DFT results

Crystal  Space group  System  Theory  Remark  Result
Ba4Te2PS7  P1  close pair  PBEsol  doubtful: the reference from which the result counts may be unsound  pair binding energy (negative = bound) -3.973 eV
MgPb2SSe2  No. 44  -  r2SCAN  -  calculated E_gap 0.8 eV
ordered AgAlSe1.5S0.5  No. 5  -  r2SCAN  -  B_0 57 GPa
NiPd2Si4  No. 12  -  r2SCAN  -  power reflection coefficient at 589 nm 53.98 %; refractive index at 589 nm 3.384; optical constant k at λ = 589 nm 3.193; refractive index at 193 nm 1.608; optical constant k at λ = 193 nm 2.327
ScNi  -  (110) film, about 9 Å thick, with Pd for the outermost Ni  PBEsol  -  E_vac − E_F 3.7 eV
BeZn2SSe2  No. 44  (100) surface, 5.7 Å film  PBEsol  -  IP 5.7 eV
Y2TaNbO8  P1  N substituting for O (site 3 of 8), 1 in 24  DD-PBE0  -  calculated energy separation between the highest filled and lowest empty states 3.238 eV; M_tot per cell 1 μB; maximum local spin moment 0.664 μB
D019 WIr3  No. 194  (10-10) surface, 14.3 Å film  HSE06  -  calculated E_gap 0.0 eV